First-principles data

compound, symmetry, case, functional, remark, result
Nb2Ru2Au intermetallic, P4/mbm, "point defect Cu_Au, substitution level 1/6", r2SCAN, -, density of states N(E) averaged over approximately EF ± 0.4 eV 0.620 states/eV per atom
L21 ScNi2Ga, -, -, r2SCAN+rVV10, -, density of states N(E) averaged over approximately EF ± 0.4 eV 0.630 states/eV per atom
La3Pt2CuIn3 intermetallic, P-62m, -, v2-sregTM, -, density of states N(E) averaged over approximately EF ± 0.4 eV 0.589 states/eV per atom
omega-phase Ti, -, -, mBEEF, -, density of states N(E) averaged over approximately EF ± 0.4 eV 1.044 states/eV per atom
AlB2-type NbB2, P6/mmm, -, LDA, -, density of states N(E) averaged over approximately EF ± 0.4 eV 0.330 states/eV per atom
RhIn6 intermetallic, P4/mmm, "point defect Zn_In (site 1 of 3), 8.33% Zn doping", r2SCAN+SOC, -, density of states N(E) averaged over approximately EF ± 0.4 eV 0.381 states/eV per atom
TaWS3Se, Pm, "Cl substituting for S (site 6 of 6), 1 in 12", SOGGA, "doubtful: the cells may differ in a second way, such as a distortion that only some of them made, so their differences needn't come from the stated change", density of states N(E) averaged over approximately EF ± 0.4 eV 0.365 states/eV per atom
scandium platinum aluminum germanide (Sc2Pt4AlGe), Amm2, "neutral point defect V_Pt (next to 1 Al, 2 Ge, 4 Pt and 4 Sc), 24-atom host supercell", PBEsol, -, density of states N(E) averaged over approximately EF ± 0.4 eV 0.353 states/eV per atom
Mg2ZrAgAuGa2, P2/m, -, LAK, -, density of states N(E) averaged over approximately EF ± 0.4 eV 0.394 states/eV per atom
TaNi6Zn intermetallic, P4/mmm, "neutral point defect V_Ta, 32-atom host supercell", r2SCAN+rVV10, -, density of states N(E) averaged over approximately EF ± 0.4 eV 0.676 states/eV per atom; spin polarization near EF -57.64 %; total magnetic moment per cell 6.391 μ_B; largest local magnetic moment (spin contribution) 0.485 μ_B
BaPt3, C2/m, "La substituting for Ba (20-fold site), 1 in 9", PBEsol, -, density of states N(E) averaged over approximately EF ± 0.4 eV 0.574 states/eV per atom
Sc4NS, C2/m, "point defect P_S, substitution level 1/6", r2SCAN+SOC, -, density of states N(E) averaged over approximately EF ± 0.4 eV 0.621 states/eV per atom
IrCo5Ni intermetallic, I4mm, "point defect In_Ir, substitution level 1/5", PBEsol, -, density of states N(E) averaged over approximately EF ± 0.4 eV 1.207 states/eV per atom; spin polarization near EF -46.74 %; largest local magnetic moment (spin contribution) 1.750 μ_B
YRh2PdGa4 intermetallic, R-3m, -, r2SCAN, -, density of states N(E) averaged over approximately EF ± 0.4 eV 0.399 states/eV per atom
Y2PdGa intermetallic, P21/m, "point defect Au_Pd, substitution level 1/8", HSE06, "doubtful: the k-mesh, or the interpolation on it, may be too coarse", density of states N(E) averaged over approximately EF ± 0.4 eV 0.441 states/eV per atom
ScTiPd6 intermetallic, P4/mmm, "point defect Ag_Pd (next to 8 Pd and 4 Ti), substitution level 1/24", BEEF-vdW, doubtful, density of states N(E) averaged over approximately EF ± 0.4 eV 0.390 states/eV per atom
Ru2InSn intermetallic, P4/mmm, -, LDA, -, density of states N(E) averaged over approximately EF ± 0.4 eV 0.636 states/eV per atom
cobalt palladium silicide (Co2Pd3Si10), Immm, -, WC, -, density of states N(E) averaged over approximately EF ± 0.4 eV 0.218 states/eV per atom
SrCa2Zn2Si2, R-3m, -, r2SCAN+SOC, -, density of states N(E) averaged over approximately EF ± 0.4 eV 0.393 states/eV per atom
GaAl5, P-3m1, "Pb substituting for Ga, 1 in 4", MS-PBEl, -, density of states N(E) averaged over approximately EF ± 0.4 eV 0.423 states/eV per atom
scandium tin nitride (Sc6Sn2N), Fm-3m, "neutral point defect Sc_i, 36-atom host supercell", r2SCAN+SOC, -, density of states N(E) averaged over approximately EF ± 0.4 eV 0.961 states/eV per atom
PtPd3Au2, P4/mmm, "neutral Au vacancy, 24-atom cell", HSE06, -, density of states N(E) averaged over approximately EF ± 0.4 eV 0.805 states/eV per atom
BaIrZnIn intermetallic, R3m, -, PBEsol, -, density of states N(E) averaged over approximately EF ± 0.4 eV 0.582 states/eV per atom
palladium selenide (PdSe2), Pa-3, "vanadium substitutional on Pd, substitution level 1/8", r2SCAN+SOC, -, density of states N(E) averaged over approximately EF ± 0.4 eV 0.611 states/eV per atom